We ran r²SCAN on wurtzite-type GaN with scandium substituted on 25% of the cation sites ((0001) film at -3% biaxial strain, one quasi-random Ga36Sc12N48 cell) (remark: not checked against measurements) and found that its lattice parameter a is 3.175 Å and its lattice constant c is 5.337 Å.

We ran LAK on r²SCAN geometries on an O atom (bonded to 4 In; to 3 In without the defect; 3.48 Å from the defect) at an O vacancy (charge 0; the missing O was bonded to 2 In and 1 Ga; nearest metals In at 1.7 Å, In at 1.8 Å, Ga at 2.2 Å, Ga at 2.9 Å and In at 3.4 Å) in low-density a-InGaZnO₄ (ρ = 5.24 g/cm³) (remark: such values missed their lab check; a learned potential made the glass) and found that its C_Q(¹⁷O) is 2.00 MHz.

We ran r²SCAN on Cr on Si's site in alpha-quartz SiO2 (space group P3221) (in its lowest form at each charge) (remark: not checked against measurements) and found that its acceptor ionization energy (0/1−) is 4.19 eV, its dε(0/-1)/dP, referenced to the VBM is 59 meV/GPa and its pressure coefficient of the energy separation from the (0/-1) level up to the CBM is 34 meV/GPa.

We ran one-shot HSE06 on r²SCAN+rVV10 orbitals and geometries on Pmn21-HfO₂ (polar orthorhombic) as a freestanding (101) slab 5 cation layers thick (indexed on a 3.4 × 5.1 × 3.8 Å cell, bare, faces named by its polarization as cut) (remark: not checked against measurements) and found that its energy of the uncleaved crystal above the bulk monoclinic phase (space group P21/c) is 136.2 meV per cation.

When the deprotonation of [Zr(C₂H₃O₂)(OH)₃(H₂O)₂] to [Zr(C₂H₃O₂)(OH)₄(H₂O)]⁻ and H⁺ in aqueous solution (ligand, in any protonation state: acetate) is calculated with ωB97M-V/SMD//B3LYP-D4 with 12 explicit outer waters plus a DLPNO-CCSD(T) correction found without them (remark: the same calculation in ωB97M-V/SMD missed its lab check; the method's mean absolute error on like measurements is 1.9 log units), the pK_a at 25 °C is 7.6.

We ran LAK on r²SCAN geometries on an O atom (bonded to 1 Ga and 2 Zn; 3.49 Å from the defect) at interstitial H (charge +1; as a hydroxyl; nearest metals Zn at 2.3 Å, Zn at 2.4 Å, Zn at 2.5 Å, Zn at 2.8 Å and Zn at 3.2 Å) in non-crystalline Ga-Zn oxide of metal composition Ga:Zn = 1:1 (remark: such values missed their lab check; a learned potential made the glass) and found that its C_Q(¹⁷O) is -4.17 MHz.

When interstitial N in OsAl (space group Pm-3m) (most stable site, N next to 2 Al and 4 Os) is calculated with r²SCAN, the N vibrational energy ħω (lowest of three modes, frozen host lattice) is 62 meV, the N LVM energy (middle of 3 modes, fixed host) is 62 meV and the ħω_max of the three N modes (fixed host) is 92 meV.

When a vanadium atom occupying a cadmium lattice site in cubic CdTe is calculated with HSE06 (remark: spin-orbit coupling matters here, and is left out; less sure for a partly filled d or f shell; this method missed its lab check), the (1+/0) charge transition level above the VBM is 0.62 eV and the donor ionization energy (1+/0) is 0.95 eV.

We ran rev-vdW-DF2 on CH3CH(CH3)NCH2 adsorbed on Si-terminated CoSi2(111) (remark: this method missed its lab check) and found that its ΔE_ads (negative for stable adsorption) is -1.50 eV and its formation energy w.r.t. CH₄(g) + NH₃(g) + H₂(g) is 2.67 eV.

When the gas-phase dissociative electron attachment e⁻ + CHCl=CHCl → CHClCH + Cl⁻ (parent molecule: (Z)-1,2-dichloroethylene) is calculated with CCSD(T)//ωB97X-D3(BJ) (remark: not checked against measurements), the 0 K thermochemical limit for the reaction is 0.46 eV.

When Zr on Cu's site at the extrinsic stacking fault on (111) in Cu (space group Fm-3m) is calculated with r²SCAN (remark: this method missed its lab check), the change in fault energy per 1% of sites, estimated for a dilute random solid solution is -3.4 mJ/m².

When a C atom (in C6H19N2Si, which has no bond to the surface; bonded to 3 H and Si; C-Si 1.86 Å) of reacted SiMe2(NMe2)2 (turned into C6H19N2Si (with H from the slab, with no bond to the surface)) on hydroxylated (001) face of anatase-phase TiO₂ bearing 4.7 terminal OH groups per square nanometer (coverage 0.78 per nm²) is calculated with HSE06 ΔSCF on r²SCAN+rVV10 geometries (remark: not checked against measurements; the real surface's full reconstruction is left out; other products may be lower), the C 1s XPS chemical shift vs. C bonded to 3 H and one Si in gas-phase BDMADMS is 1.49 eV.

When Cl_Mo defect 2.4 Å beneath the Si-terminated hexagonal MoSi₂(101̄1) surface (Cl relaxes off the site) is calculated with BEEF-vdW on rescaled rev-vdW-DF2 geometries (remark: the same calculation in rev-vdW-DF2 missed its lab check on pure metals; metastable, as a structure with a displaced host atom lies over 1 eV lower; reference state: a host atom moved far off its site), the segregation energy relative to the equivalent site 4.6 Å below the surface (negative if this site is favored) is 0.06 eV.

When a Zn atom (bonded to 4 O; 3.78 Å from the defect) at an O vacancy holding one H (charge -1; as H on metal; the missing O was bonded to 1 In, 1 Ga and 2 Zn; nearest metals In at 1.7 Å, In at 2.1 Å, Zn at 2.2 Å, Ga at 2.7 Å and Zn at 3.2 Å) in amorphous In-Ga-Zn oxide (In:Ga:Zn = 1:1:2) is calculated with r²SCAN (remark: not checked against measurements; a learned potential made the glass; metals trap two of the electrons, and in HSE06 such forms are almost never as stable as charge +1; includes a lasting rearrangement of the glass; without the cell's charged background, about 0.2 eV higher per unit of positive charge; with the core hole its sign may differ), the initial-state chemical shift of the Zn 1s binding energy from its mean in the defect-free film is 0.34 eV and the Zn 1s binding energy shift in the initial-state approximation, relative to the same atom without the defect is -0.23 eV.

We ran r²SCAN+rVV10//rev-vdW-DF2 on CH₃Br/TiN(100) with mixed N/Ti termination (remark: the same calculation in rev-vdW-DF2 missed its lab check) and found that its ΔE_ads (negative for stable adsorption) is -0.58 eV and its formation energy w.r.t. CH₄(g) + HBr(g) + H₂(g) is 0.27 eV.

When O out-diffusion at the Nb(110) surface (1.6 O atoms/nm², from its most stable site up to 2.15 Å deep to that on the surface) is calculated with RPBE on rescaled rev-vdW-DF2 geometries, the overall classical barrier height (ZPE excluded) is 0.20 eV.

When In-site Si at an IDB* on the (101̄0) plane in InN (space group P6₃mc) (charge +1) is calculated with HSE06 on r²SCAN geometries (remark: not checked against measurements), the E_seg at the site nearest the fault plane, negative for binding is -0.080 eV and the segregation energy at the lowest-energy site near the fault (negative = bound) is -0.217 eV.

When the reaction cyclo[C(CH3)(O)CHCHCHCH]* → CH3C(O)CHCHCHCH* on Rh(211) is calculated with harmonic transition-state theory on r²SCAN+rVV10//rev-vdW-DF2 (remark: the same calculation in rev-vdW-DF2 missed its lab check on barriers; the slab's lower magnetic state isn't used), the base-10 logarithm of the forward reaction rate constant in s⁻¹ at 200 °C is 5.5, the base-10 logarithm of the forward reaction rate constant in s⁻¹ at 300 °C is 6.9, the base-10 logarithm of the forward reaction rate constant in s⁻¹ at 400 °C is 7.9 and the lg(k_rev/s⁻¹) at 300 °C is 1.9.

When N at the Σ5 (001) twist grain boundary in bcc Mo (one solute atom per 0.99 nm²) is calculated with RPBE (remark: only its sign in r2SCAN was checked against measurements), the solute-induced change in the work of separation per solute atom in the Rice-Wang model, solute staying where cleavage leaves it (negative = embrittling) is -0.20 eV.

When one HF molecule in SiOCN glass (H atomic fraction 11%, model stoichiometry Si₄₀O₄₀N₁₈C₁₀H₁₄) (at one cell's lowest site, centred 2.15 Å from the nearest atom of the undisturbed glass, closest contact H to O 1.58 Å) is calculated with rev-vdW-DF2 on r²SCAN+rVV10 geometries (remark: not checked against measurements; the glass is a bond-switching model; for the intact gas, which may also react with the glass), the incorporation energy relative to the isolated gas species (negative if bound) is -0.59 eV.

When a Si atom (bonded to 4 N at 1.69 to 1.76 Å; 4.6 Å into the amorphous Si3N4 from the interface) in a stack of Si3N4 on GaN(1-100) is calculated with HSE06 (remark: one small model of the interface), the q_IAO(Si) in the ground state is 1.49 e.

When the elementary step CCHCHC* → CHCHC* + C* on Al-terminated θ-phase CuAl₂(001) is calculated with optB88-vdW//rev-vdW-DF2 (remark: not checked against measurements), the reaction energy relative to isolated adsorbed species, without coadsorbate interactions is 0.15 eV.

When the gas-phase reaction GeF4(thf) → GeF4 + THF (thf: tetrahydrofuran) is calculated with r²SCAN-D4//PBE0-D3(BJ) (remark: not checked against measurements), the bond dissociation enthalpy (BDE) at 298 K is 59.6 kJ mol⁻¹.

When the reaction Si-H + NH3 → Si-NH2 + H2 of one molecule with one Si-H bond in a-SiC:H with 42 at.% H (modeled as Si₄₀C₄₄H₆₀) (mean over 3 typical bonds) is calculated with r²SCAN+rVV10 (remark: barely checked against measurements; the glass is a bond-switching model; probably about 0.2 eV too low, to judge by coupled cluster on molecules; at some sites a higher saddle may lie on the way), the ΔE‡ (relative to the separated gas molecule and glass) is 2.01 eV and the ΔE‡ relative to the molecule's lowest minimum beside the bond is 2.16 eV.

We ran transition-state theory on optB88-vdW//r²SCAN+rVV10 on the reaction Hthd → C11H19O2* + H* (by C-H scission; Hthd = 2,2,6,6-tetramethyl-3,5-heptanedione (enol)) on bare Ru(0001) (1.57 nm² cell, gas at 10 Pa) (remark: r2SCAN+rVV10 missed its lab check on sticking probabilities; assumes that the H is carried off) and found that its log10 of the site-normalized net reaction rate in s⁻¹ at 150 °C, with competing channels neglected is 4.3, its log10 of the site-normalized net reaction rate in s⁻¹ at 250 °C, with competing channels neglected is 4.2, its log10 of the site-normalized net reaction rate in s⁻¹ at 350 °C, with competing channels neglected is 4.2 and its log10 of the site-normalized net reaction rate in s⁻¹ at 450 °C, with competing channels neglected is 4.2.

We ran B3LYP-D4/C-PCM on the third transition state in the aqueous cleavage of the Si-O bond of Si(OH)2F-OSi(OH)3 (a cluster model of SiO2) by HF with H3PO4 (3 further explicit waters, etchant at 1 mol/L, its parts already together, associative path; at this point: Si-O breaks) and found that its silicon–oxygen separation along the bond to the leaving group is 2.222 Å and its magnitude of the imaginary wavenumber is 119 1/cm.

We ran r²SCAN+rVV10 on interstitial nitrogen (Nᵢ) in alpha-GeSe (space group Pnma) and found that its distance between N and its nearest neighbor Ge in the +1 charge state is 1.88 Å, its distance between N and its nearest neighbor Se in the -1 charge state is 1.89 Å and its distance between N and its nearest neighbor Ge in the -3 charge state is 1.86 Å.

When hexagonal wurtzite GaN with a cation-site Zn fraction of 8.33% and an anion-site O fraction of 8.33% (stress-free, one quasi-random Ga44Zn4N44O4 cell) is calculated with r²SCAN+rVV10, the mean atomic charge of Ga from Bader analysis is 1.68 e, the mean atomic charge of Zn from Bader analysis is 1.15 e, the mean atomic charge of N from Bader analysis is -1.66 e and the mean atomic charge of O from Bader analysis is -1.34 e.

We ran HISS on interstitial H in amorphous In-Ga oxide (In:Ga = 1:2) (mean over samples, Fermi level at the conduction band minimum, against ½H2) (remark: a learned potential made the glass; not checked against measurements) and found that its formation energy at the most stable site in charge state +1 is -0.59 eV and its ΔEf(q = -1) at the lowest-energy site, with q = -1 limited to the hydride is 0.17 eV.

We ran r²SCAN-D4//ωB97X-D3(BJ) on the gas-phase reaction Hf(CH3O)(MeCp)2(CH3) + HOSiH2OSiH2OH → Hf(OSiH2OSiH2OH)(CH3O)(MeCp)(CH3) + MeCpH (second reactant: a molecular model of a pair of neighbouring silanols; surface modeled: silica; MeCpH: 1-methylcyclopentadiene) (remark: not checked against measurements; a proton relay through the neighboring OH wasn't searched, and can be far lower) and found that its H(TS) − H(separated reactants) at 298 K on the singlet (S = 0) surface is 7.9 kJ mol⁻¹.

When the initial uptake of HfCl4 after the inhibitor acetic acid (100 Pa; a layer with a one-molecule gap in each cell wherever it stays) on clean Cu(111) vs. β-Si₃N₄(0001) bearing 6.0 OH/nm² and 6.0 NH/nm² (precursor at 10 Pa) is calculated with transition-state theory on r²SCAN+rVV10 (no better than guessing on published processes) (remark: this method missed its lab check on sticking probabilities; first steps on ideal surfaces, not a film's selectivity; the slab has a lower form; this approach missed its lab check on selectivity; uptake on Cu(111) is rough; uptake on hydroxylated Si3N4 may be too low), the log10(rate on Cu(111) / rate on hydroxylated Si₃N₄) at 350 °C is 6.2.

We ran optB88-vdW//rev-vdW-DF2 on the decomposition of surface-bound CH₂NH to surface-bound CHNH and hydrogen adatom on W(110) (remark: not checked against measurements) and found that its reaction energy relative to isolated adsorbed species, without coadsorbate interactions is -0.61 eV.